Sr6Ru5O18 (P3)
functional: r2SCAN
net spin moment: 0.07 Bohr magnetons per atom

tetragonal Au<sub>2</sub>Cr<sub>3</sub>O<sub>12</sub> (I4<sub>1</sub>/a)
functional: r²SCAN+U
net spin moment: 0.00 Bohr magnetons per atom

orthorhombic Na<sub>2</sub>TiO<sub>3</sub> (Cmc2<sub>1</sub>)
functional: PBEsol
net spin moment: 0.00 Bohr magnetons per atom

hexagonal Mg<sub>2</sub>Ni<sub>3</sub>Pt (P6<sub>3</sub>/mmc)
functional: r2SCAN
remark: the magnetic order is undecided
net spin moment: 0.13 Bohr magnetons per atom

monoclinic Ce<sub>8</sub>Pt<sub>2</sub>HfO<sub>20</sub> (C2)
functional: r²SCAN+U
net spin moment: 0.00 Bohr magnetons per atom

hexagonal Ca<sub>6</sub>FeCrN<sub>6</sub> (P-6)
functional: r2SCAN
remark: the magnetic order is undecided
net spin moment: 0.00 Bohr magnetons per atom

Ce6InO12 (P-3m1)
functional: r2SCAN
remark: the magnetic order is undecided
net spin moment: 0.05 Bohr magnetons per atom

Mg8Hg3ReTe12 (P1)
functional: r²SCAN+rVV10
net spin moment: 0.00 Bohr magnetons per atom

triclinic Na<sub>15</sub>W<sub>4</sub>O<sub>20</sub> (P-1)
functional: r²SCAN+U
remark: the magnetic order is undecided
net spin moment: 0.03 Bohr magnetons per atom

Co8IrPt23 (P4/mmm)
functional: r2SCAN
net spin moment: 0.76 Bohr magnetons per atom

triclinic Sc<sub>16</sub>Pt<sub>7</sub>Ge<sub>8</sub> (P1)
functional: r2SCAN
net spin moment: 0.03 Bohr magnetons per atom

tetragonal Ti<sub>2</sub>TaSi<sub>2</sub> (P4/mbm)
functional: r2SCAN
net spin moment: 0.00 Bohr magnetons per atom

monoclinic Ba<sub>4</sub>Ta<sub>2</sub>S<sub>9</sub> (P2/c)
functional: r2SCAN
net spin moment: 0.00 Bohr magnetons per atom

monoclinic Cs<sub>3</sub>Ta<sub>6</sub>Sn<sub>2</sub>Sb<sub>4</sub> (C2/m)
functional: r²SCAN+rVV10
net spin moment: 0.00 Bohr magnetons per atom

Hf2Te (C2/m)
functional: r²SCAN+rVV10
net spin moment: 0.00 Bohr magnetons per atom

beta-HfB<sub>2</sub>O<sub>5</sub>
functional: r2SCAN
net spin moment: 0.00 Bohr magnetons per atom